With r²SCAN, we obtain for an As dangling bond (backed by one Al, one Ga and one In) near the interface of Al2O3 on As-terminated In0.5Ga0.5As(001) (1.1 Å into the In0.5Ga0.5As from interface 1, the upper As-terminated (001) face of In0.5Ga0.5As against Al2O3, total charge 0, reaction: among the atoms of As-H + HF, a step that breaks As-H, Al-O and F-H and forms As-As, O-Al, O-Al, Al-O, Al-O and H-H) (remark: one path at one site in one model; an end point may not be fully relaxed; may include a change elsewhere in the stack; not checked against measurements) a ΔE_IS relative to a lone neutral passivated DB and HF gas of 0.19 eV and a final-state energy E_FS measured from the neutral passivated site and gas-phase HF at infinite separation of -1.32 eV.
With HSE06, we obtain for a dangling bond of Si3≡Si• type near the Si(001)/HfSiO4 interface (0.6 Å into the Si from interface 1, the upper (001) face of Si against HfSiO4, total charge 0, reaction: Si-H + HF → Si-F + H2) (remark: one path at one site in one model; not checked against measurements) a ΔE_IS relative to a lone neutral passivated DB and HF gas of -0.17 eV, a transition-state energy relative to the isolated neutral passivated site and gas-phase HF of 1.27 eV, a final-state energy E_FS measured from the neutral passivated site and gas-phase HF at infinite separation of -0.41 eV and a reaction energy for infinitely separated reactants and products of -0.64 eV.